the reaction Rh(hfac)(CO)2* + O* → Rh(CO)2* + CF3C(O)2CHC(CF3)O* on Rh(111), hfac: hexafluoroacetylacetonate by rev-vdW-DF2 (remark: the saddle is only one stage's, and another may be higher; DFT didn't follow the whole path) => breaking Rh-O bond distance at the TS 2.18 Å, C-O bond length in the transition state (forming bond) 1.38 Å, absolute value of the transition-state imaginary frequency, frozen slab 61 cm⁻¹, net atomic Bader charges summed over the adsorbate in the transition state -1.58 e, ZPVE correction to the forward barrier height 0.00 eV